[r2SCAN] copper palladium oxide (CuPdO2) [Pmna]: volume = 11.6 Å³/atom
[r2SCAN] silver zinc indium sulfide (Ag2ZnIn2S5) [Cm], neutral In vacancy (V_{In}): change of the net moment by a vacancy = 2.05 μB
[r2SCANh] Ag24Sb7SiS32 [Cm]: energy of formation = -0.23 eV/atom
[r2SCAN+rVV10] scandium oxide (Sc4O5) [I4/m]: density = 4.16 g/cm³, energy above competing phases = 81 meV/atom, cohesive energy = 7.00 eV/atom, states at Fermi level = 0.32 per eV per atom
[HSE06] BaSb2O6 [P-31m]: calculated least direct gap = 5.01 eV, calculated band gap with spin-orbit coupling = 4.93 eV, density = 5.58 g/cm³, energy above competing phases = -181 meV/atom
[r2SCAN] ZrMoMn intermetallic [Cmcm], (110) facet: surface energy = 2.01 J/m2
[r2SCAN+rVV10] tin vanadium oxide (SnV2O6) [P-31m]: largest atomic moment = 0.76 μB, magnetisation = 0.25 T, lead of parallel spins over the best other order = 19 meV per magnetic atom
[r2SCAN+rVV10] fresnoite-type Rb2V3O8: energy of formation = -2.61 eV/atom
[r2SCAN] lanthanum iridium silicide (La2Ir2Si) [C2/c], C interstitial (C_{i}): binding energy of one added C atom = -0.28 eV, volume that one added C atom takes up = 19.3 Å³, change of the cell's net moment with one C atom added = 0.00 μB
[r2SCAN] lanthanum nickel gallium silicide (La2NiGaSi2) [Imm2]: bulk modulus = 89 GPa
[r2SCAN] Zr2CO [R-3m]: energy of formation = -1.97 eV/atom
[r2SCAN+rVV10] PbAs2O4 [P21/c]: density = 6.08 g/cm³, energy above competing phases = -17 meV/atom, cohesive energy = 4.32 eV/atom; vs observed: PbAs2O4 (phase not stated): density = 5.85 g/cm³ (298 K)